DFT results

## clean Ru(0001), F atom (bonded to 3 Ru of the surface; one of 3 alike) of reacted ClF3 (split into Cl (on Ru) and 3 × F (on Ru)), adsorbate coverage of 0.99 per nm²
r2SCAN on r2SCAN+rVV10 geometries results
remark: other products may be lower
ground-state QTAIM charge of F: -0.65 e
Bader charge on core-ionised F, counting the hole's positive charge: -0.05 e
ΔN_Bader of the adsorbate (core-hole state minus ground state, overestimates charge transfer): 0.43
initial-state F 1s CLS range over like atoms (max − min): 0.06 eV

## hydroxylated monoclinic HfO2 (-111) facet with 2.3 terminal OH and 2.3 μ-OH groups per nm², F atom (bonded to Hf of the surface; accepting an H bond from O) of reacted XeF2 (split into Xe (on Hf) and 2 × F (on Hf)), adsorbate coverage of 0.76 per nm²
r2SCAN on r2SCAN+rVV10 geometries results
remark: other products may be lower
ground-state QTAIM charge of F: -0.74 e
Bader charge on core-ionised F, counting the hole's positive charge: 0.01 e
ΔN_Bader of the adsorbate (core-hole state minus ground state, overestimates charge transfer): 0.23